First-principles data

| crystal | symmetry | method | result |
|---|---|---|---|
| FePO4 (iron(III) phosphate) | Cmcm, #63 | r2SCAN+U | lowest optical vibration at Γ 131 cm⁻¹ |
| Au2BaSe4Si | I222, #23 | r2SCAN+rVV10 | lowest optical vibration at Γ 28 cm⁻¹; highest vibration at Γ, with the longitudinal shift 421 cm⁻¹; largest principal static permittivity 14.6 |
| Cu2MoO5 | C2/m, #12 | r2SCAN | lowest optical vibration at Γ 64 cm⁻¹ |
| Co3Ge6Li3O16 | P21, #4 | r2SCAN+U | lowest optical vibration at Γ 105 cm⁻¹ |
| SrNi2As2 | I4/mmm | PBEsol | lowest optical vibration at Γ -23 cm⁻¹; highest vibration at Γ, without the longitudinal shift 238 cm⁻¹ |
| NaCo2(SeO4)2(OH)·H2O | Cm, #8 | r2SCAN+U | lowest optical vibration at Γ 106 cm⁻¹ |
| gamma-copper(II) molybdate | - | r2SCAN+U | lowest optical vibration at Γ 66 cm⁻¹ |
| Ni2In-type calcium fluoride | - | r2SCAN+rVV10 | lowest optical vibration at Γ -115 cm⁻¹; highest vibration at Γ, with the longitudinal shift 548 cm⁻¹ |